When a neutral vacancy on the Se sublattice (next to 3 Mn and 1 V) in vanadium manganese selenide VMn2Se3 [No. 6] (calculated in a cell of 24 atoms) is calculated with HISS, the computed largest E_g near the Fermi energy is 0.839 eV, the computed highest occupied to lowest unoccupied eigenvalue gap is 0.839 eV, the total magnetic moment per cell is 0.000 Bohr magnetons and the maximum local spin moment is 4.460 Bohr magnetons.

We ran r2SCAN meta-GGA on the (100) face of barium gallium bismuth oxide Ba7GaBi2O2 [No. 139] (7.9 Å thick layer) and found that its density of states N(E) averaged over approximately E_F ± 0.2 eV is 0.734 states/eV per atom.

When Br substituting for Se in La5GaSe4 [I4/m] (1 in 12) is calculated with rev-vdW-DF2, the density of states N(E) averaged over approximately E_F ± 0.4 eV is 0.462 states/eV per atom.

When the scandium gallium oxide Sc3GaO [No. 221] is calculated with DFT-LDA, the density of states N(E) averaged over approximately E_F ± 0.4 eV is 0.640 states/eV per atom.

We ran r2SCAN meta-GGA on I replacing Cl in a sheet of Cl2O2Os (on 1 of 8 sublattice sites) (remark: doubtful) and found that its maximum local spin moment is 0.494 Bohr magnetons.

When Ag replacing Cu in AsCuGeZr [No. 129] (on 1 of 8 sublattice sites) is calculated with DFT (PBEsol), the density of states N(E) averaged over approximately E_F ± 0.4 eV is 0.188 states/eV per atom.

We ran DFT (PBEsol) on PdCoIn4 intermetallic [No. 123] and found that its volume per atom is 20.2 Å³/atom.

We ran r2SCAN+SOC on a neutral In-on-Al antisite (site 2 of 2) in InAl3Sb4 [I-42m] (32-atom cell, from the pure elements) (remark: doubtful: it includes the strain energy of another functional's geometry) and found that its defect formation energy is 0.15 eV.

When the (10-10) face of rhenium oxide ReO3 [No. 191] (9.3 Å thick layer) is calculated with HSE12s+SOC, the computed band gap E_g is 0.00 eV. In experiments on bulk ReO3 (Pm-3m), the band gap is 0 eV (metallic, no gap).

When ordered ZnSe0.5Te0.5 [No. 160] is calculated with B1WC, the computed band gap E_g is 1.40 eV. Experiment gives ZnSe0.5Te0.5 (alloy, F-43m) a band gap of 2.3 eV.

When Al replacing Ge in ordered WGe0.5Si1.5 [No. 11] (on 1 of 4 sublattice sites) is calculated with r2SCAN meta-GGA, the density of states N(E) averaged over approximately E_F ± 0.4 eV is 0.202 states/eV per atom.

We ran r2SCAN meta-GGA on Ru substituting for Fe in Ni3Fe [P63/mmc] (1 in 6) and found that its substitution energy is 0.79 eV.

When Br4Cl2PdRb2(101) [No. 139] (11.8 Å thick layer) is calculated with sX-LDA, the computed minimum direct band gap is 1.514 eV.

We ran DFT (PBEsol) on the (101) face of La4PdNi intermetallic [No. 124] (4.7 Å thick layer) and found that its work function is 2.77 eV.

We ran DFT (PBEsol) on a neutral vacancy on the Cu sublattice in iron silver copper oxide FeAgCuO4 [No. 74] (calculated in a cell of 28 atoms) and found that its density of states N(E) averaged over approximately E_F ± 0.4 eV is 0.541 states/eV per atom, its spin polarization near the Fermi level is -23.33 %, its total magnetic moment per cell is 10.46 Bohr magnetons and its maximum local spin moment is 1.957 Bohr magnetons.

When Hg4Se3S [Pm] is calculated with PET-OMat-S+D3(BJ) (machine-learned potential), the volume per atom is 26.0 Å³/atom.